Simulation summary

LaCu4Al2 (Pnma) / r²SCAN / bulk modulus: 106 GPa
Mn3Ir (No. 194) / r²SCAN / formation energy: -0.34 eV per atom
PuPS4 (P-1) / r²SCAN+rVV10 / computed band gap: 0.71 eV
UFe2SiC (No. 63) / r²SCAN / magnetic moment: 0.00 μB per atom
SiAs4Se8 (No. 216) / r²SCAN+rVV10 / binding energy of a hydrogen-like donor: 4.2 meV / orbital radius of a hydrogen-like donor: 62.2 Å / static permittivity that screens a point charge: 27.4
Pr2Rh5B4 (No. 69) / r²SCAN / volume: 14.1 Å³ per atom
Sm3AgN (No. 221) / r²SCAN / shear modulus: 33 GPa / Young's modulus: 87 GPa
Ag2In2TeS3 (No. 5) / r²SCAN+rVV10 / magnetic moment: 0.00 μB per atom